Calculated properties

ωB97M-V//ωB97X-D3(BJ) run on gas-phase dissociative ionization e⁻ + Ti(NMe2)(OH)2 → Ti(OH)2 + NMe2⁺ (rearranged) + 2 e⁻ (remark: not checked against measurements) finished: thermodynamic threshold energy at 0 K = 9.22 eV
TASK on r2SCAN geometries run on Zn₂SnO₄ (P₄₁₂₂) with 12.5% Sb substitution for Sn (1.5×10²¹ cm⁻³), neutral dopants on a regular lattice, r2SCAN cell of the dopant-free crystal, SOC off (remark: the same calculation in HSE06 missed its lab check) finished: optical (conductivity) effective mass of electrons = 0.482 m₀, Drude plasma frequency = 2.10 eV
harmonic transition-state theory on r2SCAN+rVV10//rev-vdW-DF2 run on reaction Ti(N(CH3)2)3(Cp)* → Ti(N(CH3)2)3* + (Cp)* on Si-terminated C54-TiSi2(111) precovered with 2.8 (Cp) per nm², surface cell area 1.82 nm² (remark: the same calculation in rev-vdW-DF2 missed its lab check on clean surfaces' barriers; may be too fast, as any rise to the separated fragments isn't counted) finished: log10 of the forward rate coefficient in s⁻¹ at 200 °C = -18.7, log10 of the forward rate coefficient in s⁻¹ at 300 °C = -13.5, log10 of the forward rate coefficient in s⁻¹ at 400 °C = -9.8, log10 γ (reaction probability per gas-phase collision with the surface, no blocking by the layer, 300 °C) = -25.3
r2SCAN on HSE06 geometries run on monoclinic ZrO2 [P21/c], C on O's site next to Ga on Zr's site, charge +2, spin 1/2, on the O site with 3 Zr at a mean 2.09 Å, about C1 symmetry, nucleus: O with 1 Ga at 1.93 Å and 3 Zr at 2.14 to 2.29 Å, 3.07 Å from the atom with the most spin (remark: in a test radical the isotropic part was over 25% off the all-electron value) finished: ¹⁷O isotropic hyperfine coupling constant = -12.1 MHz, axial component of the ¹⁷O hyperfine tensor, (A∥ − A_iso)/2 = -2.60 MHz
ωB97M-V/C-PCM//B3LYP-D4 run on the aqueous cleavage of the Si-N bond of SiF3-NHSiH3 (a cluster model of silicon nitride) by H3PO4, 1 further explicit water, etchant at 1 mol/L, associative path (remark: this method missed its lab check; ωB97M-V's Si-N barriers are far below those from measured etch rates) finished: Gibbs energy of activation at 25 °C taken as the largest increase from the reactants or any preceding minimum = 45.1 kJ mol⁻¹, base-10 logarithm of the per-bond Eyring rate in s⁻¹ at 25 °C and an etchant concentration of 1 mol L⁻¹ = 4.9
r2SCAN+rVV10 on rev-vdW-DF2 geometries run on bare w-ZnO(101̄0), ordered monolayer of the phosphonic acid C2H7O3P (R-PO(OH)2 → RPO3H* + H*, R = ethyl, H* on a surface anion), 2.98 × 10¹⁴ molecules/cm², 1 per cell (remark: not checked against measurements) finished: per-molecule reaction energy ΔE_r (from the uncoated surface and gaseous reactant, ΔE_r < 0 favorable) = -3.73 eV
r2SCAN+rVV10//rev-vdW-DF2 run on the reaction Mo((CH3)3CN)2(N(CH3)2)2* → Mo((CH3)3CN)(N(CH3)2)2* + (CH3)3CN* on Si-terminated tetragonal MoSi2(112) precovered with 4.8 Cl per nm², 1.65 nm² cell (remark: the same calculation in rev-vdW-DF2 missed its lab check on clean surfaces' barriers; the surface itself rearranges; the layer rearranges into a higher form than its reference, and a lower one may exist; the clean surface was searched harder than the layer; only an estimate, as no saddle converged; it binds differently on the clean surface; the clean surface's value is doubtful) finished: TS energy shift, covered minus clean surface, gas-referenced = 1.92 eV
optB88-vdW//rev-vdW-DF2 run on CH₃CH₂O on EtCp-precovered Rh(111) (1.9 EtCp/nm²), surface cell area 1.57 nm² (remark: the same calculation in rev-vdW-DF2 missed its lab check on clean surfaces; the clean surface's cell may differ in width) finished: change in E_ads with respect to the pristine surface (positive = less strongly bound) = 0.18 eV
PBEsol on r2SCAN geometries run on hexagonal NbSi₂ (niobium disilicide) [P6₂22, no. 180], Al incorporated on the Nb sublattice (remark: not checked against measurements) finished: Al impurity formation energy, referenced to bulk Al and bulk Nb = 3.10 eV
ωB97M-V/SMD//B3LYP-D4 run on intermediate that forms as H₃PO₄ cleaves the Si–O bond of an aqueous Si(OH)₃-OSiH₃ cluster representing SiO₂, 4 further explicit waters, etchant at 1 mol/L, associative path; at this point: adduct finished: Wiberg index of the scissile Si–O bond to the leaving group = 0.59, IAO partial charge of the central Si = 1.87 e, intrinsic atomic orbital (IAO) charge of the departing oxygen = -1.04 e
binary-encounter-Bethe (BEB) theory on G0W0 levels//ωB97X-D3(BJ) run on gaseous Sn(NHMe)(NEtMe), name: (ethylmethylamido)(methylamido)tin (remark: not checked against measurements) finished: electron-impact TICS at 8 eV = 0.0164 Å², electron-impact TICS at 10 eV = 0.834 Å², electron-impact TICS at 12 eV = 2.04 Å², electron-impact TICS at 15 eV = 4.44 Å², electron-impact TICS at 20 eV = 9.40 Å², electron-impact TICS at 30 eV = 16.2 Å²
r2SCAN run on hexagonal Ru (ruthenium) [P6₃/mmc, no. 194], cleavage fracture on a (0001) plane decorated with Al_Ru substitutional defects, 5.26 Al atoms/nm² (1 per 3 primitive surface cells), charge-neutral supercell, cleaved between atomic layers 2.13 Å apart, Al on the relaxed cleavage surface finished: partial charge on aluminum from Bader analysis = 1.46 e, d_min(Al-Ru) = 2.709 Å, signed perpendicular distance Δz of Al above the outermost atom of the host = 0.16 Å
r2SCAN run on near-interface O vacancy in GeO₂/Ge(111), a-GeO₂, 1.4 Å from interface 1, 2-Ge-bonded site, E_F at Ge VBM, chemical potential from the O₂ molecule (remark: one site in one model; not checked against measurements) finished: formation energy of the defect with charge q = +2 = 5.19 eV, formation energy of the defect with charge q = 0 = 3.09 eV
r2SCAN+rVV10//rev-vdW-DF2 run on adsorbed CH₃O on the Co/Si-terminated (110) surface of CoSi₂, surface cell area 1.21 nm² (remark: not checked against measurements; the surface itself rearranges; at best metastable in rev-vdW-DF2; may be far too high, as forms that rebuild the surface were set aside) finished: average formation energy per adsorbate at a coverage of 13.2 nm⁻², relative to gas-phase CH₄, H₂O and H₂ = 0.92 eV
HSE06 run on zircon-type hafnium silicate, complex of a H interstitial defect and Al incorporated on the Si sublattice, charge +1, spin 1/2, about C1 symmetry, nucleus: O with 1 Si at 1.63 Å and 2 Hf at 2.12 to 2.33 Å, 2.67 Å from the atom with the most spin finished: ¹⁷O isotropic hyperfine coupling constant = -9.62 MHz, axial component of the ¹⁷O hyperfine tensor, (A∥ − A_iso)/2 = -10.4 MHz, ¹⁷O quadrupolar coupling constant C_Q = 3.17 MHz, η_EFG = 0.64, N↑ − N↓ in the atom's Voronoi cell = 0.058 electrons, atomic s spin population ρ_s (PAW sphere) = 0.002 electrons
TASK run on interstitial carbon near the 4H-SiC(0001)/Al₂O₃ interface, Δz = 4.4 Å into 4H-SiC from interface 1 (Al₂O₃ on the (0001) Si face), bonded to 1 C + 2 Si when q = +2 and to 1 C + 3 Si when q = -2 (remark: one site in one model; shallow levels aren't counted) finished: thermodynamically stable charge state with E_F at the 4H-SiC valence band maximum = 2 e, stable charge q for a Fermi energy at the 4H-SiC conduction-band edge = -2 e